DFT results

At the DFT (r2SCAN) level, Sn substituting for Al at the Σ5 (310)[001] symmetric tilt grain boundary in RhAl with the CsCl structure (site of lowest segregation energy, one solute atom per 0.84 nm²) shows a nearest Rh neighbor distance of the Sn solute of 2.75 Å, a nearest Al neighbor distance of the Sn solute of 3.03 Å and a Sn solute Voronoi volume of 16.5 Å3.